Calculations on a (100)-oriented Pd5Se surface (space group C2/m) (11.5 Å thin film) with LDA yield a vacuum work function of 4.94 eV.
Calculations on a (11-20)-oriented YCu2As2 surface (space group P-3m1) (6.0 Å thin film) with LDA yield a vacuum work function of 4.37 eV.
With TM, we obtain for a (001) film of ZrIn2 (about 14 Å thick) a vacuum work function of 3.88 eV.
Calculations on a thin film exposing the (110) face of RhNiCuGa (t ≈ 8 Å, outermost Cu atoms replaced with Ag) with HSE06 yield a vacuum work function of 4.73 eV.
With optB88-vdW, we obtain for the (110) surface of La3Zn2Al (space group P4/mmm) (10.4 Å film) a vacuum work function of 3.08 eV.
Calculations on a (10-10)-oriented CaLa2Te3 surface (space group P-3m1) (15.5 Å thin film) with HSE06 yield a vacuum work function of 3.23 eV.
With vdW-DF2, we obtain for a thin film exposing the (100) face of Ta4Mo (~11 Å thick ({210} of the parent cubic lattice), outermost Ta replaced by Nb) a vacuum work function of 4.22 eV.
With r²SCAN, we obtain for a thin film exposing the (110) face of YAuAgIn (t ≈ 10 Å, outermost Ag atoms replaced with Pd) a vacuum work function of 3.59 eV.